The (100) surface of Ni3Si2 [Cmcm] was studied in RPBE, where its RPBE molecular adsorption energy of H₂O equals -0.20 eV.